First-principles data

Within DFT (r2SCAN), dihafnium silicide (Hf2Si) (P-62m, #189) is found to have a permittivity at 633 nm (ε1) of 0.22 and a permittivity at 633 nm (ε2) of 29.
Within r²SCAN + SOC, Mn3B (Cmcm) is found to have a magnetic anisotropy constant of 0.55 MJ/m³ and a magnetic anisotropy energy of 0.050 meV per magnetic atom.